DFT results

Within LDA, the (010) surface plane of C₄CrHfTi₂ (C2/m) (7.7 Å film) (remark: doubtful: it includes the strain energy of another functional's geometry) is found to have a surface energy of 3.39 J/m2. The (100) surface plane of Mg₅Sb (Cmmm) (6.6 Å film) was studied in PBEsol+D3(BJ) (remark: doubtful: it includes the strain energy of another functional's geometry), where its surface energy equals 0.98 J/m2. The (112̄0) surface plane of AuBaMg₂ (R3m) (7.2 Å film) was studied in HSE06 (remark: doubtful: it includes the strain energy of another functional's geometry), where its surface energy equals 0.57 J/m2. Within r²SCAN, the (11-20) surface of SrNiF6 (R-3m) (3.6 Å film) is found to have a surface energy of 0.32 J/m2. The (100) surface plane of MoPt₄Rh₄ (I4/mmm) (12.2 Å film) was studied in MS-B86bl (remark: doubtful: it includes the strain energy of another functional's geometry), where its surface energy equals 2.54 J/m2. Within vdW-DF2, the (010) surface plane of CuSc₃ (Immm) (9.5 Å film) (remark: doubtful: it includes the strain energy of another functional's geometry) is found to have a surface energy of 1.01 J/m2. The (110) surface plane of Al₄NiPtRu₂ (P4/mmm) (4.3 Å film) was studied in r²SCAN, where its surface energy equals 2.17 J/m2. Within MACE-MPA-0 (machine-learned potential), the (100) surface of GdPd2Si (Pnma) (11.0 Å film) is found to have a surface energy of 1.45 J/m2. The (111) surface plane of body-centered cubic Sr (10.8 Å film) was studied in PBEsol, where its surface energy equals 0.47 J/m2. Within r²SCAN, the (010) surface plane of GeN₂OSi (Cc) (5.6 Å film) is found to have a surface energy of 2.00 J/m2. Within PBEsol, the (001) surface plane of Co₂Mo (Cmcm) (10.2 Å film) is found to have a surface energy of 2.96 J/m2. The (100) surface of Co2AgCu (I4/mmm) (5.3 Å film) was studied in MACE-MPA-0 (machine-learned potential), where its surface energy equals 1.36 J/m2. Within LDA, the (100) surface plane of GaHfTiZn (I4̄m2) (8.2 Å film) (remark: doubtful: it includes the strain energy of another functional's geometry) is found to have a surface energy of 1.96 J/m2. The (010) surface of Ti6Ir5 (Cmmm) (12.7 Å film) was studied in PET-OMat-S (machine-learned potential), where its surface energy equals 1.83 J/m2. The (0001) surface plane of Se₃Sn₂ (R3̄c) (6.5 Å film) was studied in vdW-DF-cx (remark: doubtful: it includes the strain energy of another functional's geometry), where its surface energy equals 0.25 J/m2. Within SG4, the (101) surface of Y5CuGa4 (P4/mmm) (13.7 Å film) (remark: doubtful: it includes the strain energy of another functional's geometry) is found to have a surface energy of 1.44 J/m2.